Calculated properties

When the reaction MoO2Cl2(g) + 5 SiH2I2(g) → MoSi2(s) + SiCl2(g) + 2 SiO(g) + 5/2 H2(g) + 5 HI(g) + 5 I(g) is calculated with RPBE//rev-vdW-DF2 (remark: this method missed its lab check, putting depositions too far uphill), the electronic contribution to the reaction energy is 13.28 eV, the free energy change of the reaction at 200 °C, 1 bar of each gas is 7.76 eV, the free energy change of the reaction at 300 °C, 1 bar of each gas is 6.69 eV and the free energy change of the reaction at 400 °C, 1 bar of each gas is 5.62 eV. We ran optB88-vdW//rev-vdW-DF2 on the net process consuming one WOCl₄(g) and 4/3 NH₃(g) and producing 2/3 N₂(g), 1/2 O₂(g) and 4 HCl(g) per atom of solid W deposited (remark: this method missed its lab check, putting depositions too far uphill) and found that its electronic contribution to the reaction energy is 5.13 eV, its free energy change of the reaction at 200 °C, 1 bar of each gas is 2.91 eV, its free energy change of the reaction at 300 °C, 1 bar of each gas is 2.54 eV and its free energy change of the reaction at 400 °C, 1 bar of each gas is 2.16 eV. When the reaction Co(iPr-dad)2(g) + Si2H6(g) → CoSi2(s) + 4 CH3CCH(g) + 4 HCN(g) + 9 H2(g) (iPr-dad: 1,4-diisopropyl-1,4-diazabutadiene) is calculated with RPBE//rev-vdW-DF2 (remark: this method missed its lab check, putting depositions too far uphill), the electronic contribution to the reaction energy is 11.68 eV, the free energy change of the reaction at 200 °C, 1 bar of each gas is -0.83 eV, the free energy change of the reaction at 300 °C, 1 bar of each gas is -3.00 eV and the free energy change of the reaction at 400 °C, 1 bar of each gas is -5.18 eV. We ran optB88-vdW//rev-vdW-DF2 on the reaction 4 Al(CH3CH(CH2)CH3)3(g) + ZrCpCl3(g) → ZrAl3(s) + AlCl3(g) + 8/3 CH3CH(CH3)CH3(g) + 28/3 CH3C(CH2)CH3(g) + 5/3 CH3CCH(g) + 5/2 H2(g) (remark: this method missed its lab check, putting depositions too far uphill) and found that its electronic contribution to the reaction energy is 7.81 eV, its free energy change of the reaction at 200 °C, 1 bar of each gas is -2.09 eV, its free energy change of the reaction at 300 °C, 1 bar of each gas is -3.92 eV and its free energy change of the reaction at 400 °C, 1 bar of each gas is -5.74 eV. When the conversion of 10 gaseous Ti(CH₃)Cl₃, 2 gaseous SiHCl₃ and 4 gaseous H₂ into solid TiSi₂, 9 gaseous TiCl₄ and 10 gaseous CH₄ is calculated with rev-vdW-DF2 (remark: this method missed its lab check, putting depositions too far uphill), the electronic contribution to the reaction energy is -11.13 eV, the free energy change of the reaction at 200 °C, 1 bar of each gas is -10.72 eV, the free energy change of the reaction at 300 °C, 1 bar of each gas is -10.82 eV and the free energy change of the reaction at 400 °C, 1 bar of each gas is -10.88 eV. When the reaction Ir(EtCp)(chd)(g) + 4.633 N2H4(g) → Ir(s) + 139/15 HCN(g) + 17/3 H2(g) + 56/15 CH4(g) (chd: 1,3-cyclohexadiene) is calculated with rev-vdW-DF2 (remark: this method missed its lab check, putting depositions too far uphill), the electronic contribution to the reaction energy is 6.77 eV, the free energy change of the reaction at 200 °C, 1 bar of each gas is -4.70 eV, the free energy change of the reaction at 300 °C, 1 bar of each gas is -6.62 eV and the free energy change of the reaction at 400 °C, 1 bar of each gas is -8.56 eV. When the reaction Co(Me-amd)2(g) + 2 Al(CH3)3(g) → Co(s) + 2 Al(Me-amd)(CH3)2(g) + C2H6(g) (Me-amd: N,N'-dimethylacetamidinate) is calculated with r²SCAN+rVV10//rev-vdW-DF2 (remark: this method missed its lab check, putting depositions too far uphill), the electronic contribution to the reaction energy is -4.88 eV, the free energy change of the reaction at 200 °C, 1 bar of each gas is -4.35 eV, the free energy change of the reaction at 300 °C, 1 bar of each gas is -4.26 eV and the free energy change of the reaction at 400 °C, 1 bar of each gas is -4.18 eV. When the reaction 3 Al(N(CH3)2)3(g) + 2 NiCp(NO)(g) + 9/2 H2(g) → Ni2Al3(s) + 2 CpH(g) + 3 HN(CH3)2(g) + 6 CH3NCH2(g) + 2 NH3(g) + 2 H2O(g) is calculated with r²SCAN+rVV10//rev-vdW-DF2 (remark: this method missed its lab check, putting depositions too far uphill), the electronic contribution to the reaction energy is -0.29 eV, the free energy change of the reaction at 200 °C, 1 bar of each gas is -4.91 eV, the free energy change of the reaction at 300 °C, 1 bar of each gas is -5.92 eV and the free energy change of the reaction at 400 °C, 1 bar of each gas is -6.91 eV. We ran optB88-vdW//rev-vdW-DF2 on the reaction [RhCl(CO)2]2(g) → 2 Rh(s) + 2 C(s) + 2 CO2(g) + Cl2(g) (remark: this method missed its lab check, putting depositions too far uphill) and found that its electronic contribution to the reaction energy is 0.19 eV, its free energy change of the reaction at 200 °C, 1 bar of each gas is -0.68 eV, its free energy change of the reaction at 300 °C, 1 bar of each gas is -0.85 eV and its free energy change of the reaction at 400 °C, 1 bar of each gas is -1.02 eV. When the reaction Hf(N(CH3)2)3Cp(g) + (CH3)3CNH2(g) → HfN(s) + CpH(g) + CH3C(CH2)CH3(g) + 5/2 HN(CH3)2(g) + 1/2 CH3NCH2(g) is calculated with RPBE//rev-vdW-DF2 (remark: this method missed its lab check, putting depositions too far uphill), the electronic contribution to the reaction energy is 0.48 eV, the free energy change of the reaction at 200 °C, 1 bar of each gas is -1.93 eV, the free energy change of the reaction at 300 °C, 1 bar of each gas is -2.39 eV and the free energy change of the reaction at 400 °C, 1 bar of each gas is -2.84 eV. When the reaction Ti(N(CH3)2)2Cl2(g) + NH3(g) → TiN(s) + 3/2 HN(CH3)2(g) + 1/2 CH3NCH2(g) + 2 HCl(g) is calculated with r²SCAN+rVV10//rev-vdW-DF2 (remark: this method missed its lab check, putting depositions too far uphill), the electronic contribution to the reaction energy is 1.53 eV, the free energy change of the reaction at 200 °C, 1 bar of each gas is 0.12 eV, the free energy change of the reaction at 300 °C, 1 bar of each gas is -0.11 eV and the free energy change of the reaction at 400 °C, 1 bar of each gas is -0.35 eV. When the reaction Pt(CH3)3Cp(g) → Pt(s) + 4 C2H2(g) + 3 H2(g) is calculated with optB88-vdW//rev-vdW-DF2 (remark: this method missed its lab check, putting depositions too far uphill), the electronic contribution to the reaction energy is 8.42 eV, the free energy change of the reaction at 200 °C, 1 bar of each gas is 3.53 eV, the free energy change of the reaction at 300 °C, 1 bar of each gas is 2.69 eV and the free energy change of the reaction at 400 °C, 1 bar of each gas is 1.85 eV. We ran optB88-vdW//rev-vdW-DF2 on the reaction Ti(N(CH3)2)2Cl2(g) + 1/2 [AlCl3]2(g) + 5/2 H2(g) → TiAl(s) + HN(CH3)2(g) + CH3NCH2(g) + 5 HCl(g) (remark: this method missed its lab check, putting depositions too far uphill) and found that its electronic contribution to the reaction energy is 8.28 eV, its free energy change of the reaction at 200 °C, 1 bar of each gas is 6.12 eV, its free energy change of the reaction at 300 °C, 1 bar of each gas is 5.69 eV and its free energy change of the reaction at 400 °C, 1 bar of each gas is 5.27 eV. When the reaction Ni(EtCp)2(g) + 14 H2O2(g) → Ni(s) + 14 CO2(g) + 23 H2(g) is calculated with rev-vdW-DF2 (remark: this method missed its lab check, putting depositions too far uphill), the electronic contribution to the reaction energy is -35.52 eV, the free energy change of the reaction at 200 °C, 1 bar of each gas is -52.03 eV, the free energy change of the reaction at 300 °C, 1 bar of each gas is -54.56 eV and the free energy change of the reaction at 400 °C, 1 bar of each gas is -57.12 eV. When the reaction Ru(CH3)Cp(CO)2(g) + 8 CH3CH(CH3)OH(g) → Ru(s) + 8 CH3C(CH3)O(g) + 2 CO(g) + 6 CH4(g) is calculated with optB88-vdW//rev-vdW-DF2 (remark: this method missed its lab check, putting depositions too far uphill), the electronic contribution to the reaction energy is 0.49 eV, the free energy change of the reaction at 200 °C, 1 bar of each gas is -5.83 eV, the free energy change of the reaction at 300 °C, 1 bar of each gas is -6.96 eV and the free energy change of the reaction at 400 °C, 1 bar of each gas is -8.08 eV. We ran r²SCAN+rVV10//rev-vdW-DF2 on the reaction Rh(acac)(cod)(g) → Rh(s) + 11/2 C2H2(g) + 2 CO(g) + 4 H2(g) (acac: acetylacetonate, cod: 1,5-cyclooctadiene) (remark: this method missed its lab check, putting depositions too far uphill) and found that its electronic contribution to the reaction energy is 17.99 eV, its free energy change of the reaction at 200 °C, 1 bar of each gas is 8.68 eV, its free energy change of the reaction at 300 °C, 1 bar of each gas is 7.05 eV and its free energy change of the reaction at 400 °C, 1 bar of each gas is 5.41 eV. We ran rev-vdW-DF2 on the reaction 0.7234 W(s) + H2O2(g) → 0.04255 W17O47(s) + H2(g) (remark: not checked against measurements) and found that its electronic contribution to the reaction energy is -4.78 eV, its free energy change of the reaction at 200 °C, 1 bar of each gas is -4.67 eV, its free energy change of the reaction at 300 °C, 1 bar of each gas is -4.61 eV and its free energy change of the reaction at 400 °C, 1 bar of each gas is -4.55 eV. We ran RPBE//rev-vdW-DF2 on the reaction 29/2 ZrSi2(s) + Zr(CH3O)(MeCp)2(CH3)(g) → 1/2 ZrO2(s) + 15 ZrSi(s) + 14 SiC(s) + 10 H2(g) (remark: this method missed its lab check, putting depositions too far uphill) and found that its electronic contribution to the reaction energy is -3.07 eV, its free energy change of the reaction at 200 °C, 1 bar of each gas is -8.85 eV, its free energy change of the reaction at 300 °C, 1 bar of each gas is -9.62 eV and its free energy change of the reaction at 400 °C, 1 bar of each gas is -10.38 eV. When the reaction Ru(EtCp)2(g) + Al(C2H5)3(g) → RuAl(s) + 11/6 EtCpH(g) + 7/2 C2H4(g) + 1/6 CH4(g) (EtCpH: 1-ethylcyclopentadiene) is calculated with rev-vdW-DF2 (remark: this method missed its lab check, putting depositions too far uphill), the electronic contribution to the reaction energy is 1.48 eV, the free energy change of the reaction at 200 °C, 1 bar of each gas is -1.28 eV, the free energy change of the reaction at 300 °C, 1 bar of each gas is -1.81 eV and the free energy change of the reaction at 400 °C, 1 bar of each gas is -2.32 eV. We ran r²SCAN+rVV10//rev-vdW-DF2 on the reaction Zr(CH3O)(MeCp)2(CH3)(g) + 2 SiH3N(CH3)2(g) → ZrSi2(s) + MeCpH(g) + cyclo[C(CH2)CHCHCHCH](g) + 2 CH3NCH2(g) + 1/2 C2H4(g) + HCHO(g) + 5 H2(g) (MeCpH: 1-methylcyclopentadiene) (remark: this method missed its lab check, putting depositions too far uphill) and found that its electronic contribution to the reaction energy is 8.23 eV, its free energy change of the reaction at 200 °C, 1 bar of each gas is 2.65 eV, its free energy change of the reaction at 300 °C, 1 bar of each gas is 1.67 eV and its free energy change of the reaction at 400 °C, 1 bar of each gas is 0.69 eV. When the reaction 151/5 CuAl(s) + Cu(hfac)(cod)(g) → 52/15 Cu9Al4(s) + 2/3 Al2O3(s) + 13/4 Al4C3(s) + 2 AlF3(s) + 13/4 CH4(g) (cod: 1,5-cyclooctadiene, hfac: hexafluoroacetylacetonate) is calculated with r²SCAN+rVV10//rev-vdW-DF2 (remark: this method missed its lab check, putting depositions too far uphill), the electronic contribution to the reaction energy is -30.35 eV, the free energy change of the reaction at 200 °C, 1 bar of each gas is -31.41 eV, the free energy change of the reaction at 300 °C, 1 bar of each gas is -31.51 eV and the free energy change of the reaction at 400 °C, 1 bar of each gas is -31.64 eV. We ran rev-vdW-DF2 on the reaction Mo(PhMe)2(g) + 3 H2(g) → Mo(s) + PhMe(g) + 7/2 C2H4(g) (remark: this method missed its lab check, putting depositions too far uphill) and found that its electronic contribution to the reaction energy is 0.00 eV, its free energy change of the reaction at 200 °C, 1 bar of each gas is -0.75 eV, its free energy change of the reaction at 300 °C, 1 bar of each gas is -0.98 eV and its free energy change of the reaction at 400 °C, 1 bar of each gas is -1.20 eV. When the reaction Cu(hfac)(cod)(g) + [Al(N(CH3)2)3]2(g) → CuAl(s) + Al(N(CH3)2)2(hfac)(g) + cod(g) + 4 CH3NCH2(g) + 2 H2(g) (cod: 1,5-cyclooctadiene, hfac: hexafluoroacetylacetonate) is calculated with optB88-vdW//rev-vdW-DF2 (remark: this method missed its lab check, putting depositions too far uphill), the electronic contribution to the reaction energy is 5.68 eV, the free energy change of the reaction at 200 °C, 1 bar of each gas is 0.30 eV, the free energy change of the reaction at 300 °C, 1 bar of each gas is -0.66 eV and the free energy change of the reaction at 400 °C, 1 bar of each gas is -1.61 eV. When the reaction Sc(N(CH3)2)3(g) + 3/2 Si2Cl6(g) → ScSi(s) + 2 SiCl4(g) + 3 CH3NCH2(g) + H2(g) + HCl(g) is calculated with r²SCAN+rVV10//rev-vdW-DF2 (remark: this method missed its lab check, putting depositions too far uphill), the electronic contribution to the reaction energy is 3.72 eV, the free energy change of the reaction at 200 °C, 1 bar of each gas is 0.34 eV, the free energy change of the reaction at 300 °C, 1 bar of each gas is -0.26 eV and the free energy change of the reaction at 400 °C, 1 bar of each gas is -0.85 eV.